First-principles data

Q: What does PET-OMat-S (machine-learned potential) give for GeBiSbSe$_4$ (space group Pm) (Pm order with 56% unlike pairs) (remark: doubtful: it includes the strain energy of another functional's geometry)?
A: The energy relative to the Pm order with 67% unlike pairs is -1.609 meV/atom.